DFT results

With r²SCAN, we obtain for Cu2Ta4O11 [C2/c] a bulk modulus B of 195 GPa.

With r2SCAN+rVV10, we obtain for ZnGaSe2 [Cmc21] a formation energy of -0.73 eV per atom.

With r2SCAN+rVV10, we obtain for BiIn3Te6 [P3m1] a calculated E_gap of 0.60 eV.

Calculations on Sc5MgSi [C2/c] with r²SCAN (remark: the magnetic order is undecided) yield a largest local moment of 0.30 Bohr magnetons, a μ0M of 0.00 T, an unsigned degree of spin polarisation at EF of 0.00 % and an energy by which FM order is favored over the best competing order of -3 meV per magnetic atom.

Calculations on the HfTiMn4 (02-21) surface [R3m] with r²SCAN yield a surface energy γ of 2.00 J m⁻².

Calculations on AuNbSbTe4 [Cmcm] with r2SCAN+rVV10 yield a net magnetic moment μ of 0.00 μB/atom.

Calculations on CoGaSb2 [P1] with r2SCAN+rVV10 yield a calculated E_gap of 0.00 eV.

Calculations on MoMn3AlAs4 [Cm] with r2SCAN+rVV10 yield a calculated E_gap of 0.00 eV.

Calculations on Mn7Fe16O32 [P-1] with HSE yield a formation energy of -1.78 eV per atom.

With r2SCAN+U+rVV10, we obtain for LaVF7 [P21] a calculated minimum direct band gap of 1.39 eV.

Calculations on TaMo4C [P4/nmm] with r²SCAN yield a formation energy of -0.22 eV per atom.

Calculations on Lu2RuO6 [P2/c] with r²SCAN yield a calculated minimum direct band gap of 0.63 eV.

Calculations on Ag2InAlO4 [P-3m1] with r2SCANh yield a net magnetic moment μ of 0.00 μB/atom.

Calculations on Pd2C [C2/m] with r²SCAN yield a crystallographic density Dx of 9.47 g/cm³, an energy relative to competing phases of 81 meV atom⁻¹, an E_coh per atom of 5.19 eV per atom and a density of states at the Fermi energy of 0.26 per eV per atom.

Calculations on Cu2NbO4F [P21/c] with r2SCAN+U+rVV10 yield a crystallographic density Dx of 5.38 g/cm³ and an energy relative to competing phases of 13 meV atom⁻¹.

With r²SCAN, we obtain for MgB2O3F2 [P21] a formation energy of -2.90 eV per atom.

With r²SCAN, we obtain for Au2TaF3 [C2/m] a crystallographic density Dx of 10.48 g/cm³, an energy relative to competing phases of 138 meV atom⁻¹, an E_coh per atom of 4.87 eV per atom and a density of states at the Fermi energy of 0.35 per eV per atom.

With r²SCAN, we obtain for the (0001) surface of TiCrGe [P-62m] a surface energy γ of 1.98 J m⁻².

Calculations on Ti7VRu16Ge8 [Fm-3m] with r²SCAN yield a formation energy of -0.72 eV per atom.

Calculations on Ni2SnO4 [Cmmm] with r2SCAN+U yield a crystallographic density Dx of 6.34 g/cm³ and an energy relative to competing phases of 144 meV atom⁻¹.

Calculations on W3GeSi5 [P-4m2] with r²SCAN yield a bulk modulus B of 226 GPa.

With r²SCAN, we obtain for PbIn2S4 [Pnma] a bulk modulus B of 63 GPa.

With r2SCAN+rVV10, we obtain for HfSi2N4 [Pnma] a formation energy of -1.48 eV per atom.

Calculations on Zn2Sc2O5 [Cc] with r²SCAN yield a net magnetic moment μ of 0.00 μB/atom.